Simulation summary

MACE-MPA-0 (machine-learned potential) run on Al1 Ga2 N2 Sb1 (space group P3m1) (remark: doubtful: the cell is unstable against strain in DFT) finished: K0 = 57 GPa
GGA-PBEsol run on Ca2HfTaN4 (space group P2/m) (remark: without LO-TO splitting) finished: highest Γ-point phonon frequency = 622 cm^-1
r²SCAN+rVV10 run on ordered Sn2.5Si0.5C (space group R3m) finished: mean density of states in a window of roughly ±0.2 eV centred on EF = 0.192 states/eV per atom
HSE12s+SOC run on Cs2Al2P2S (space group C2/m) finished: electron band mass = 0.40 mₑ
GGA-PBEsol run on In1 Se1 (space group Pnnm), with the lattice vectors of InS finished: average nearest-neighbour interatomic distance = 2.592 angstrom, average of the 3 shortest interatomic distances from the Se site = 2.654 angstrom
GGA-PBEsol run on Ga2 Pt1 Rh3 (space group P2/m), +3% equibiaxial strain in (001) finished: frequency of the lowest Γ-point optical mode (negative values denote imaginary frequencies) = 66.07 cm^-1
r2SCAN meta-GGA run on Au1 La1 Sn1 (space group F-43m) finished: enthalpy of formation = -1.0 eV per atom
MS1 run on Mo2 Si3 Ta1 (space group Amm2) finished: enthalpy of formation = -0.1 eV per atom